First-principles data

crystal	space group	case	method	result
Mg3BN3	#123	C_i	the study of a defect (r2SCAN, against HSE06's band edges)	E_form (mid-gap Fermi level, growth conditions favoring the defect) 2.79 eV; midgap interstitial formation energy E_form relative to the elemental phase 2.79 eV
Ga4Sb3As	#215	Mg_i	the study of a defect (r2SCAN+rVV10, against HSE06's band edges)	E_form (mid-gap Fermi level, growth conditions favoring the defect) 1.35 eV; midgap interstitial formation energy E_form relative to the elemental phase 0.64 eV
Ag2ZnGeTe4	I-4	Cu on Zn's site	the study of a defect (r2SCAN+rVV10, against HSE06's band edges)	E_form (mid-gap Fermi level, growth conditions favoring the defect) 0.04 eV
Al2HfO5	#63	Ni_Al	the study of a defect (r2SCAN, against HSE06's band edges)	E_form (mid-gap Fermi level, growth conditions favoring the defect) -0.42 eV
LaBiO3	#161	Bi_La	the study of a defect (r2SCAN, against HSE06's band edges)	E_form (mid-gap Fermi level, growth conditions favoring the defect) 0.46 eV
TiSn7O16	Immm	V on Sn's site	the study of a defect (r2SCAN, against HSE06's band edges)	E_form (mid-gap Fermi level, growth conditions favoring the defect) 0.22 eV
BiSbTe3	P2/m	interstitial H	the study of a defect (r2SCAN+rVV10, against HSE06's band edges)	E_form (mid-gap Fermi level, growth conditions favoring the defect) 1.60 eV
Ag2CdSiS4	#31	Au_Ag	the study of a defect (r2SCAN, against HSE06's band edges)	E_form (mid-gap Fermi level, growth conditions favoring the defect) 0.36 eV
danburite (CaSi2B2O8)	-	Fe_i	the study of a defect (r2SCAN, against HSE06's band edges)	E_form (mid-gap Fermi level, growth conditions favoring the defect) 3.58 eV; midgap interstitial formation energy E_form relative to the elemental phase 3.58 eV
cinnabar-type HgSe	-	Ge_Se	the study of a defect (r2SCAN+rVV10, against HSE06's band edges)	E_form (mid-gap Fermi level, growth conditions favoring the defect) 1.57 eV
ZnAlPS	#160	vanadium incorporated on the Al sublattice	the study of a defect (r2SCAN, against HSE06's band edges)	E_form (mid-gap Fermi level, growth conditions favoring the defect) 1.48 eV
HgCd3S4	#215	Tl_Cd	the study of a defect (r2SCAN+rVV10, against HSE06's band edges, with one trapped carrier's self-interaction removed)	E_form (mid-gap Fermi level, growth conditions favoring the defect) -0.06 eV